Crystal	Space group	System	Functional	Remark	Result
formation of adsorbed HCl from ScCl* and H*, leaving Sc*, on Al/Sc-terminated Al3Sc(111)	-	-	optB88-vdW//rev-vdW-DF2	the same calculation in rev-vdW-DF2 missed its lab check; no saddle, and the path may rise further	activation energy along the proposed path, from separately adsorbed reactants 2.97 eV
W	Im-3m	random distribution of interstitial nitrogen, defect-to-lattice-site ratio 3.0:100	r2SCAN on PBEsol geometries	-	estimated relative weight of W states in the Fermi-level PDOS 99 %; estimated relative weight of N states in the Fermi-level PDOS 1 %
the gas-phase abstraction SiH2I2 + OH → SiHI2 + H2O	-	-	CCSD(T)//ωB97X-D3(BJ)	-	molar reaction enthalpy Δ_rH at T = 298 K -128.8 kJ/mol
gas-phase dissociative ionization e⁻ + RhCp(C2Me2) → Rh(C2Me2) + Cp⁺ + 2 e⁻	-	C2Me2: 2-butyne	ωB97M-V//ωB97X-D3(BJ)	not checked against measurements	thermochemical threshold E_th(0 K) 12.02 eV
wurtzite Ga0.75Sc0.25N with Lu on 12.5% of the cation sites	-	stress-free, one quasi-random Ga30Sc12Lu6N48 cell, single domain	HSE06	the same calculation in r2SCAN+rVV10 missed its lab check	piezoelectric modulus d33 19.0 pm/V; piezoelectric modulus d31 -7.1 pm/V; piezoelectric modulus d15 -2.7 pm/V; effective d33,f of a film clamped by its substrate, along c 10.44 pm/V
C-type Y2O3	-	W_{Y} center, substitutional site 8a, coordination number 6 with O ligands, mean bond length at the site 2.28 Å	r2SCAN with HSE06 band edges	such peaks were too low in GaN	PL peak position for radiative electron capture by the +3 charge state 1.88 eV
dissociative electron attachment to gas-phase FeO(OH) forming OH⁻ and FeO	-	-	ωB97M-V//ωB97X-D3(BJ)	not checked against measurements; a ground state's spin is unsure	thermochemical threshold E_th(0 K) 2.07 eV
the reaction Ti(CH3CH(CH2)CH3)(CH3)Cl2* → Ti(CH3)Cl2* + CH3CH(CH2)CH3* on Al-terminated γ-TiAl(110)	-	-	harmonic transition-state theory on r2SCAN+rVV10//rev-vdW-DF2	the same calculation in rev-vdW-DF2 missed its lab check on barriers; the energy of spin polarization is rev-vdW-DF2's; the saddle has no imaginary mode on a rigid slab; the slab's lower magnetic state isn't used	log10 k_b (s⁻¹ per site, unit coverages) at 300 °C 9.8